Computed values

When tetragonal Sr2MnPaO6 [I4/mmm] is calculated with r2SCAN+U, the mean electron effective mass is 2.40 electron masses.
When monoclinic Sr3In2Cl8 [C2/m] is calculated with r2SCAN+rVV10, the field gradient Vzz (In) is -0.91 ×10²¹ V/m², the field gradient's asymmetry (In) is 0.65, the quadrupole coupling size (In) is 17.0 MHz and the highest NQR line (In) is 2.74 MHz.
When monoclinic Ca3Cu3Al8 [C2/m] is calculated with r²SCAN, the mean Bader basin volume (Ca) is 13.4 Å³, the mean Bader basin volume (Cu) is 24.2 Å³ and the mean Bader basin volume (Al) is 18.0 Å³.
When trigonal lithium hexathiohypodiphosphate [P-3m1] is calculated with r²SCAN, the energy above hull is 0.0 meV/atom, the cohesive energy is 3.59 eV/atom and the density is 2.21 g/cm³.